Computed values

crystal, symmetry, case, method, remark, result
amorphous indium gallium zinc oxide with an atomic ratio of In:Ga:Zn = 4:1:1, -, "O atom (bonded to 3 In and 1 Zn; 3.46 Å from the defect) at an O vacancy holding one H (charge -1; as H on metal; the missing O was bonded to 2 In, 1 Ga and 1 Zn; nearest metals Zn at 1.8 Å, In at 1.8 Å, Zn at 2.5 Å, In at 2.7 Å and In at 3.5 Å)", r2SCAN, "not checked against measurements; a learned potential made the glass; it may ionize in a larger cell; metals trap two of the electrons, and in HSE06 such forms are almost never as stable as charge +1; without the cell's charged background, about 0.2 eV higher per unit of positive charge; with the core hole its sign may differ", O 1s XPS binding energy shift (initial-state approximation) referenced to the mean of all O sites in the defect-free film 0.40 eV; initial-state O 1s core-level shift (CLS) from the same atom's binding energy in the pristine structure -0.20 eV
antipolar orthorhombic (Pbca) HfO2 with N on 6.25% of the anion sites and compensating vacancies on 3.12% of the O sites, -, "stress-free, Hf32O58N4 cell", r²SCAN+rVV10, -, V/N_cation 33.01 Å^3
the reaction SiF2I* → SiF2* + I* on Ni/Si-terminated NiSi(010) (axes b < a < c), -, -, rev-vdW-DF2, not checked against measurements, Δ_rE for separately adsorbed species -0.56 eV
Rh, Fm-3m, Hf substituting for Rh at the (111) coherent twin boundary, r2SCAN, not checked against measurements, "segregation energy at the site closest to the fault plane (negative = bound) -0.042 eV; ΔE_seg (most favorable site near the fault, negative = segregation favored) -0.138 eV"
(001)-oriented polar orthorhombic Hf0.5Zr0.5O2 (space group Pca2_1) between short-circuited titanium-terminated TiN(111) electrodes, -, "8 cation planes thick, ordered alloy, rock-salt TiN strained to fit the film, abrupt single-domain model, polarization counted from cubic fluorite, with 1/2 F added for each outermost cation at its top interface, polarized away from the top interface, planes counted from the interface that the polarization points away from", r²SCAN+rVV10, not checked against measurements, average Bader charge of the cations in cation plane 7 2.53 e; average Bader charge of the cations in cation plane 8 1.95 e
"TiN (100), bare", -, "reaction Mo(cht)(CO)3 → MoC10H8O3* (in which its C bonds to the surface's N; Mo(cht)(CO)3 = tricarbonyl(cycloheptatriene)molybdenum), 1.16 nm² surface unit cell", optB88-vdW//r²SCAN+rVV10, r2SCAN+rVV10 missed its lab check on barriers, "transition-state level, with the zero of energy at the separated reactants -0.77 eV"
regular Ga-O bonding site near the all-amorphous interface of HfO2 on InGa3Zn2O8, -, "1.6 Å into the amorphous InGa3Zn2O8 from interface 2, total charge 0, reaction: Ga-O + H2O → Ga-OH + H-O", HSE06, one path at one site in one model; not checked against measurements, forward barrier height 2.20 eV; reverse barrier 2.00 eV; energy of reaction (final minus initial state) 0.20 eV
"hydroxylated monoclinic ZrO2(-111), with 4.5 bridging OH per nm²", -, "MoCl5 adsorbed on a full inhibitor layer of bis(dimethylamino)dimethylsilane (bound by SiMe2(NMe2)2 + H* → SiC4H12N* + C2H7N; 2.3 per nm²), less one molecule per cell,, 1.33 nm² cell", transition-state theory on rev-vdW-DF2//r²SCAN+rVV10, not checked against measurements; with estimated vibrations, activation energy of non-dissociative desorption at 400 °C (Arrhenius) 2.95 eV; log10 of the first-order rate constant for molecular desorption in s⁻¹ at 250 °C -10.7; log10 of the first-order rate constant for molecular desorption in s⁻¹ at 400 °C -4.3; log10 of the first-order rate constant for molecular desorption in s⁻¹ at 550 °C -0.3
amorphous InGaZnO4 with 6.9 OH per nm², -, "reaction O-H* + O-SiH2(NEt2)* → (O)2SiH2* + HNEt2 (later ligand exchange; following O-H* + SiH2(NEt2)2 → O-SiH2(NEt2)* + HNEt2; the grafted Si is bonded to one O of the surface), 1.16 nm² cell", r²SCAN+rVV10, may be largely strain; one patch of a glass that a learned potential made, zero-point vibrational energy (ZPVE) correction to the reaction energy for forming the separated products -0.01 eV
scission of surface-bound RhCl(PF3) into surface-bound RhCl and PF3 on the Al/Rh termination of RhAl(110), -, -, r²SCAN+rVV10//rev-vdW-DF2, the same calculation in rev-vdW-DF2 missed its lab check, activation barrier relative to the adsorbed reactant 0.80 eV
BN, F-43m, "S on N's site, charge +1, atom: B with 3 N at 1.53 Å and 1 S at 1.78 Å, 1.8 Å from the defect", HSE06 ΔSCF on r²SCAN geometries, "such values missed their lab check, which had only other elements", B 1s core-electron binding energy shift (ΔCEBE) relative to the pristine lattice 0.58 eV
an isolated pair of neutral B and Hg atoms, -, "lowest electronic state found, relative to the separate atoms", scalar-relativistic r²SCAN, not checked against measurements, E_int at R = 0.2 Å 6352.0 eV; E_int at R = 0.25 Å 3926.9 eV; E_int at R = 0.3 Å 2586.0 eV; E_int at R = 0.35 Å 1758.4 eV; E_int at R = 0.4 Å 1229.9 eV; E_int at R = 0.45 Å 886.1 eV
elementary step MoF5* + * → MoF4* + F* on tetragonal MoSi2(112) with Si termination, -, -, harmonic transition-state theory on RPBE//rev-vdW-DF2, further bonds break past the saddle, "log₁₀ of the forward rate constant k_f (s⁻¹) at 200 °C 10.5; log₁₀ of the forward rate constant k_f (s⁻¹) at 300 °C 10.9; log₁₀ of the forward rate constant k_f (s⁻¹) at 400 °C 11.2; log10(k_rev/s⁻¹) at 300 °C, per site at unit coverages 1.0; log10 of the probability of reaction per surface impingement from the gas at 300 °C 0.0"
surface vacancy V_Al on L1_2-structured Al3Zr(100) with a mixed Al–Zr top layer, -, "non-reconstructed surface, lowest-γ termination", PBEsol, not checked against measurements, ΔE_f^eff vs. stoichiometric bulk at 300 °C 1.68 eV
tetragonal SnO, -, interstitial Cl atom (Cl_i), r²SCAN+rVV10 with HSE06 band edges + a hydrogenic model with r²SCAN's band mass, an unsure finite-size correction; a lower state may be missing; this method missed its lab check, trap level E_t − E_v (+/0) 0.26 eV; trap depth E_c − E_t (+/0) 0.01 eV
Mg + S system (two neutral atoms in free space), -, "lowest electronic state found, head-on collision, vs. center-of-mass energy", scalar-relativistic Hartree-Fock, not checked against measurements, r_min at 1 eV 1.806 Å; r_min at 3 eV 1.672 Å; r_min at 10 eV 1.443 Å; r_min at 30 eV 1.157 Å; r_min at 100 eV 0.830 Å; r_min at 300 eV 0.603 Å
Cl + Mn system (two neutral atoms in free space), -, "classical trajectories on the repulsive branch of the lowest potential curve found, at the stated c.m. energy", scalar-relativistic LDA, not checked against measurements, MTCS at 100 eV 3.00 Å²; MTCS at 300 eV 1.80 Å²; MTCS at 1000 eV 0.917 Å²; MTCS at 3000 eV 0.426 Å²
"dissociative electron ionisation of an isolated FeF(CO) molecule into FeF⁺, neutral CO and 2 outgoing electrons", -, -, CCSD(T)//ωB97X-D3(BJ), not checked against measurements, thermodynamic energy threshold E_thr at 0 K 9.46 eV
glassy Y2Si2O7, -, "reaction Si-O + H2O → Si-OH + H-O of one molecule with one Si-O bond, at one 1.62 Å bond of the attacked SiO4 unit, selected for low transition-state energy, the leaving O bound to 1 Si and 2 Y at 94° and 126° from the bond", rev-vdW-DF2 on r²SCAN+rVV10 geometries, the same calculation in r2SCAN+rVV10 missed its lab check on reaction energies; a learned potential made the glass; other bonds change too; the search is unsure in glasses with a metal; the attacked bond doesn't fully break, "energy of reaction from the separated gas molecule and glass, negative when energetically favored 0.24 eV"
alpha-quartz SiO2, P3_221, "interstitial K atom (K_i), net spin moment: 0 μB for charge +1, 1 μB for charge 0", DD-r²SCAN, "one charge is never the lowest (negative U); one vibration describes it poorly; from an extrapolated curve; such barriers missed their lab check, and real ones can be far lower", "classical activation energy for electron capture at charge +1, from the CC diagram 0.55 eV; E_b (Marcus), electron capture, q = +1 0.42 eV; activation barrier for capture of a hole at charge 0, Marcus model 2.03 eV"
La-doped polar orthorhombic Hf0.5Zr0.5O2 (Pca2₁) with La on 6.25% of cation sites and charge-compensating vacancies on 1.56% of O sites, -, "ε = -1% (biaxial), (111) film, Hf15Zr15La2O63 SQS supercell, uniform P reversal along the tetragonal-mediated path", LDA, the same calculation in r2SCAN+rVV10 missed its lab check; the tetragonal structure is distorted; real films switch at far lower fields, "intrinsic switching field from the maximum slope of the energy path, forward 9.6 MV/cm; intrinsic coercive field for backward switching, from the steepest slope of the energy path 6.6 MV/cm"
4H-SiC, P63mc, "Pt migration by the interstitial mechanism, path: the lowest for long-range travel within one plane, charge 0", PBEsol, not checked against measurements, "activation energy for migration 0.94 eV; ΔV_m (> 0 if the migration barrier rises under compression) 1.3 Å^3; ∂E_m/∂ε_biax in the (001) plane, tensile strain positive -8 meV/%; min. dE_m/dε over orientations (uniaxial stress ∥ [100], tensile ε > 0) -67 meV/%; highest change in migration barrier per unit tensile strain over all orientations, uniaxial stress along [100] 110 meV/%"
Pt, Fm-3m, Sn substituting for Pt at the unstable stacking fault for 1/6[11-2] slip on (111), RPBE on r²SCAN geometries, not checked against measurements, segregation energy at the site closest to the fault plane (negative = bound) -0.137 eV
InP, F-43m, "In-site Y at the (111) ISF, net charge 0 e", r²SCAN (VASP), -, "Bader charge of Y at the site nearest the fault plane 1.9 e; distance from Y on the site closest to the fault plane to its nearest P neighbor 2.689 Å; off-center displacement of Y at the site closest to the fault plane 0.05 Å; net atomic charge of Y from Bader analysis, far from the fault 1.8 e; shortest nearest-neighbour distance d(Y–P) at a site remote from the fault 2.688 Å; Y off-site displacement (far from the fault plane) 0.01 Å"